Computed values

[DFT (r2SCAN)] Au at the Σ5 (210)[001] symmetric tilt grain boundary in bcc Mo, one solute atom per 0.89 nm² (remark: only its sign was checked against measurements): Rice-Wang change in work of separation per solute atom, solute left in its as-cleaved position (negative if embrittling) = -0.28 eV, ΔW_sep per unit area, no solute redistribution after cleavage = -0.05 J/m²
[RPBE] Hf at the coincidence interface of Mo(110) with TiN(001), one solute atom per 0.84 nm², matched at 12:10 surface cells, rotated by 26.2°, TiN strained by -1.9% and -4.1% (remark: the same calculation in r2SCAN missed its lab check; an idealized interface, with no sites tried inside the TiN; the fracture surfaces are metastable): Rice-Wang change in work of separation per solute atom, solute on the TiN fracture surface (negative if embrittling) = 3.84 eV
[DFT (r2SCAN)] Cl segregated to the (21-31) twin boundary of hcp Ru, area per solute atom of 0.93 nm² (remark: only its sign was checked against measurements; the host has moments that may be an artifact): Rice-Wang change in cleavage work per impurity atom (negative when embrittling), impurity at its minimum-energy site on either cleaved surface = -4.23 eV, work of separation with solute minus that without, per area (solute at the most stable site of either fracture surface) = -0.73 J/m²
[DFT (PBEsol)] C-for-Si substitution at the NiSi2(111)/3C-SiC(111) coincidence-lattice interface with Si/Si terminations, 1 solute per 1.13 nm², 9:13 surface unit cell match, twist angle 13.9°, SiC strain 2.9% and 2.9% (remark: the same calculation in r2SCAN missed its lab check; an idealized interface, with no sites tried inside the SiC; the conductor would break within itself first; includes a transfer of charge that parted faces wouldn't have): Rice-Wang change in work of separation per solute atom, solute on the SiC fracture surface (negative if embrittling) = -0.79 eV
[RPBE] manganese substituting for aluminum at the Σ9 (221)[1-10] symmetric tilt grain boundary in CsCl-type RuAl, area per solute atom of 0.80 nm² (remark: not checked against measurements; the fracture surfaces are metastable): Rice-Wang change in cleavage work per impurity atom (negative when embrittling), impurity at its minimum-energy site on either cleaved surface = -0.01 eV
[DFT (PBEsol)] substitutional Co on the Cu site at the coincidence-site interface of Al-terminated θ-CuAl2(001) and Ta-terminated WC-structured TaN(0001), 1 solute per 1.08 nm², 3:15 surface unit cell match, twist angle 15°, TaN strain 0.1% and -3.7% (remark: the same calculation in r2SCAN missed its lab check; an idealized interface, with no sites tried inside the TaN; the conductor would break within itself first; the fracture surfaces are metastable): Rice-Wang change in work of separation per solute atom, solute on the CuAl2 fracture surface (negative if embrittling) = 0.16 eV
[DFT (r2SCAN)] S substituting for Al at the coincidence interface of Al-terminated θ-CuAl2(001) with TiN(001), one solute atom per 0.72 nm², matched at 1:4 surface cells, rotated by 0°, TiN strained by 0.3% and 0.3% (remark: this method missed its lab check; an idealized interface, with no sites tried inside the TiN): Rice-Wang change in work of separation per solute atom, solute on the TiN fracture surface (negative if embrittling) = -0.27 eV, change in interfacial work of separation ΔW_sep per area, solute on the TiN side after fracture = -0.06 J/m²
[DFT (PBEsol)] Ta at the Σ5 (001) twist grain boundary in fcc Cu, area per solute atom of 0.64 nm² (remark: only its sign in r2SCAN was checked against measurements): Rice-Wang change in cleavage work per impurity atom (negative when embrittling), impurity at its minimum-energy site on either cleaved surface = 0.33 eV